Computed values

ordered GaP₀.₄As₀.₄Sb₀.₂ (I4̄m2) by PBEsol => hole mass (harmonic mean over directions) 0.103 m_e